First-principles data

crystal & symmetry & system & method & F LVM energy (lowest of 3 modes, fixed host) [meV] & intermediate ħω of the three localized F modes in a rigid host lattice [meV] & highest vibrational mode energy ħω of F (host atoms fixed) [meV] \\
\hline
molybdenum monocarbide (MoC) & P$\bar{6}$m2, no. 187 & V_Mo–F complex, F coordinated by 5 Mo and 4 C, host C displaced from the lattice sites & DFT (r2SCAN) & 37 & 41 & 47 \\
ZrB2 & P6/mmm & F trapped at a vacancy of Zr, F next to 1 B & DFT (r2SCAN) & 43 & 48 & 48 \\
Al$_3$Ni$_2$ & P$\bar{3}$m1, no. 164 & V_Al–F complex, minimum-energy V_Al site, F neighbors: 2 Al, one Ni relocated to give Ni_Al + V_Ni & DFT (r2SCAN) & 13 & 35 & 57 \\